{"compound": "AgCdLaP₂", "space_group": "P3m1, #156", "system": "Ni-on-Ag substitution, 1 in 9", "method": "r²SCAN+rVV10", "net spin moment of the cell [μB]": 0.990, "largest spin moment on one atom [μB]": 0.592}
{"compound": "AlN₃Ti₄", "space_group": "P6₃/mmc, #194", "system": "S-on-N substitution (site 2 of 2), 4.17% S", "method": "TM", "remark": "doubtful: the moment doesn't fit the electron count, so bands are partly filled on this k-mesh", "net spin moment of the cell [μB]": 0.723, "largest spin moment on one atom [μB]": 0.055}
{"compound": "Mo₂Te₈VW", "space_group": "P3m1, #156", "system": "neutral Te vacancy defect (site 6 of 8), 36-atom cell", "method": "r²SCAN", "net spin moment of the cell [μB]": 5, "largest spin moment on one atom [μB]": 1.986}
{"compound": "BaZnP2O7", "space_group": "P-1", "system": "Rb substituting for Ba, 1 in 4", "method": "r²SCAN", "net spin moment of the cell [μB]": 1, "largest spin moment on one atom [μB]": 0.075}
{"compound": "As₇B₃Ga₄", "space_group": "Cm, #8", "system": "Zn-on-Ga substitution (site 3 of 4), 1 in 12", "method": "WC", "remark": "doubtful", "net spin moment of the cell [μB]": 0.000, "largest spin moment on one atom [μB]": 0.000}
{"compound": "F₆NiSn₂", "system": "Pt-on-Ni substitution in a sheet, 1 in 4", "method": "N12", "remark": "doubtful: a missing or small moment may come from starting with too little spin, or none", "net spin moment of the cell [μB]": 4}
{"compound": "ordered AlP₀.₂Sb₀.₈", "space_group": "R3m, #160", "system": "Pb-on-Al substitution (site 1 of 5), 1 in 20", "method": "HSE", "remark": "doubtful", "net spin moment of the cell [μB]": 0.500, "largest spin moment on one atom [μB]": 0.074}
{"compound": "Ruddlesden-Popper Ba₂O₄Zr", "space_group": "I4/mmm, #139", "system": "Ge-on-O substitution (next to 1 Zr), 1 in 20", "method": "r²SCAN", "net spin moment of the cell [μB]": 2}